Calculated properties

compound	symmetry	theory	result
Zr3PtN	No. 63	DFT-r2SCAN	total DOS at the Fermi energy calculated with SOC 0.48 per eV per atom; cohesion energy calculated with SO coupling 6.70 eV atom⁻¹
CsFeGaF6	No. 5	r2SCAN+U	electron DOS effective mass 0.36 mₑ; N_C (300 K) 5.4e+18 cm^-3; energy distance to the next-lowest conduction band with the same spin orientation 2.53 eV; E_CBM(opposite spin) − E_CBM 0.12 eV; hole density-of-states effective mass 23 mₑ; N_v at 300 K 2.8e+21 cm^-3